{"compound": "AlAs", "method": "DFT (r2SCAN)", "largest longitudinal component of the piezoelectric stress tensor in any direction [C/m²]": 0.08, "maximum longitudinal piezoelectric strain coefficient [pC/N]": 0.7, "maximum piezoelectric strain constant in shear [pC/N]": 1.2, "unsigned hydrostatic piezo coefficient dh [pC/N]": 0.0, "piezoelectric voltage constant g33 maximized over crystal orientation [mV m/N]": 7.7, "highest thickness coupling coefficient k_t² [%]": 0.0}
{"compound": "Ba₃Pb₂(BO₃)₃Br", "space_group": "#20", "method": "DFT (r2SCAN)", "largest longitudinal component of the piezoelectric stress tensor in any direction [C/m²]": 0.05, "maximum longitudinal piezoelectric strain coefficient [pC/N]": 0.8, "maximum piezoelectric strain constant in shear [pC/N]": 6.4, "unsigned hydrostatic piezo coefficient dh [pC/N]": 0.0, "piezoelectric voltage constant g33 maximized over crystal orientation [mV m/N]": 5.7, "highest thickness coupling coefficient k_t² [%]": 0.0}
{"compound": "ordered Hg₀.₂₅Cd₀.₇₅Se", "space_group": "#31", "method": "r2SCAN+rVV10 and r2SCAN", "largest longitudinal component of the piezoelectric stress tensor in any direction [C/m²]": 0.33, "maximum longitudinal piezoelectric strain coefficient [pC/N]": 8.3, "maximum piezoelectric strain constant in shear [pC/N]": 14.4, "unsigned hydrostatic piezo coefficient dh [pC/N]": 0.8, "piezoelectric voltage constant g33 maximized over crystal orientation [mV m/N]": 72.6, "highest thickness coupling coefficient k_t² [%]": 1.2}
{"compound": "CsSb", "space_group": "#19", "method": "r2SCAN+rVV10 and r2SCAN", "largest longitudinal component of the piezoelectric stress tensor in any direction [C/m²]": 0.08, "maximum longitudinal piezoelectric strain coefficient [pC/N]": 5.2, "maximum piezoelectric strain constant in shear [pC/N]": 19.6, "unsigned hydrostatic piezo coefficient dh [pC/N]": 0.0, "piezoelectric voltage constant g33 maximized over crystal orientation [mV m/N]": 58.9, "highest thickness coupling coefficient k_t² [%]": 0.4}
{"compound": "AgZn₂AlO₄", "space_group": "#121", "method": "DFT (r2SCAN)", "largest longitudinal component of the piezoelectric stress tensor in any direction [C/m²]": 0.68, "maximum longitudinal piezoelectric strain coefficient [pC/N]": 7.4, "maximum piezoelectric strain constant in shear [pC/N]": 13.9, "unsigned hydrostatic piezo coefficient dh [pC/N]": 0.0, "piezoelectric voltage constant g33 maximized over crystal orientation [mV m/N]": 86.1, "highest thickness coupling coefficient k_t² [%]": 2.8}
{"compound": "Ga₂Se₃", "space_group": "#109", "method": "r2SCAN+rVV10 and r2SCAN", "largest longitudinal component of the piezoelectric stress tensor in any direction [C/m²]": 0.09, "maximum longitudinal piezoelectric strain coefficient [pC/N]": 1.7, "maximum piezoelectric strain constant in shear [pC/N]": 3.6, "unsigned hydrostatic piezo coefficient dh [pC/N]": 1.4, "piezoelectric voltage constant g33 maximized over crystal orientation [mV m/N]": 23.1, "highest thickness coupling coefficient k_t² [%]": 0.2}
{"compound": "Ag₃NSeO₃", "space_group": "#161", "method": "DFT (r2SCAN)", "largest longitudinal component of the piezoelectric stress tensor in any direction [C/m²]": 0.80, "maximum longitudinal piezoelectric strain coefficient [pC/N]": 18.6, "maximum piezoelectric strain constant in shear [pC/N]": 21.0, "unsigned hydrostatic piezo coefficient dh [pC/N]": 9.1, "piezoelectric voltage constant g33 maximized over crystal orientation [mV m/N]": 173, "highest thickness coupling coefficient k_t² [%]": 9.5}
{"compound": "B2AsP", "space_group": "P-4m2", "method": "DFT (r2SCAN)", "largest longitudinal component of the piezoelectric stress tensor in any direction [C/m²]": 0.18, "maximum longitudinal piezoelectric strain coefficient [pC/N]": 0.5, "maximum piezoelectric strain constant in shear [pC/N]": 0.9, "unsigned hydrostatic piezo coefficient dh [pC/N]": 0.0, "piezoelectric voltage constant g33 maximized over crystal orientation [mV m/N]": 6.5, "highest thickness coupling coefficient k_t² [%]": 0.1}
{"compound": "Ba₂Zn₂O₂TeSe", "space_group": "#156", "method": "DFT (r2SCAN)", "largest longitudinal component of the piezoelectric stress tensor in any direction [C/m²]": 0.33, "maximum longitudinal piezoelectric strain coefficient [pC/N]": 5.7, "maximum piezoelectric strain constant in shear [pC/N]": 11.2, "unsigned hydrostatic piezo coefficient dh [pC/N]": 2.2, "piezoelectric voltage constant g33 maximized over crystal orientation [mV m/N]": 53.6, "highest thickness coupling coefficient k_t² [%]": 1.2}
{"compound": "half-Heusler TiPdSn", "space_group": "#216", "method": "DFT (r2SCAN)", "largest longitudinal component of the piezoelectric stress tensor in any direction [C/m²]": 0.32, "maximum longitudinal piezoelectric strain coefficient [pC/N]": 2.5, "maximum piezoelectric strain constant in shear [pC/N]": 4.3, "unsigned hydrostatic piezo coefficient dh [pC/N]": 0.0, "piezoelectric voltage constant g33 maximized over crystal orientation [mV m/N]": 10.3, "highest thickness coupling coefficient k_t² [%]": 0.2}
{"compound": "KFe(HPO₃)₂", "space_group": "#186", "method": "r2SCAN+U and HSE06", "largest longitudinal component of the piezoelectric stress tensor in any direction [C/m²]": 0.37, "maximum longitudinal piezoelectric strain coefficient [pC/N]": 8.8, "maximum piezoelectric strain constant in shear [pC/N]": 15.9, "unsigned hydrostatic piezo coefficient dh [pC/N]": 7.4, "piezoelectric voltage constant g33 maximized over crystal orientation [mV m/N]": 160, "highest thickness coupling coefficient k_t² [%]": 5.6}
{"compound": "HfSnTe₄", "space_group": "#36", "method": "r2SCAN+rVV10 and r2SCAN", "largest longitudinal component of the piezoelectric stress tensor in any direction [C/m²]": 0.27, "maximum longitudinal piezoelectric strain coefficient [pC/N]": 8.8, "maximum piezoelectric strain constant in shear [pC/N]": 18.0, "unsigned hydrostatic piezo coefficient dh [pC/N]": 5.2, "piezoelectric voltage constant g33 maximized over crystal orientation [mV m/N]": 74.9, "highest thickness coupling coefficient k_t² [%]": 1.8}